DFT results

[r²SCAN] MgCo6B6 (magnesium cobalt boride) (space group Cmmm, #65): mass per unit volume = 6.62 g/cc, energy relative to competing phases = 38 meV atom⁻¹, cohesive energy E_c = 5.40 eV per atom, density of states at the Fermi level = 0.27 per eV per atom